Formula  Symmetry  Case  Theory  Result
GaV₂O₆  Cm, monoclinic  -  DFT-HSE06  theoretical smallest direct band-gap energy E_g,dir 3.19 eV; volumetric mass density 3.36 g/cc; energy above the convex hull of competing phases 41 meV atom⁻¹
AlSiTe3  P-31m  -  SCAN  total magnetic moment per atom 0.00 μB/atom
LiTlBr4  P21/c  (10-3) surface  r²SCAN+rVV10  γ_surf 0.17 J/m^2
CaSc₂S₄  Pnma, orthorhombic  -  DFT-r2SCAN  G-modulus 41 GPa; elastic modulus (E) 104 GPa
HgTeS₃  R3c, rhombohedral  -  DFT-r2SCAN  average volume per atom 28.3 Å³ per atom
Ag₃InHfO₅  P31m, trigonal  -  r²SCAN+rVV10  E_form -1.69 eV atom⁻¹
MnFeSi₅  P4/nmm, tetragonal  -  DFT-r2SCAN  total magnetic moment per atom 0.00 μB/atom
BaCu3  P-3  no spin  DFT-r2SCAN  theoretical bandgap energy 0.00 eV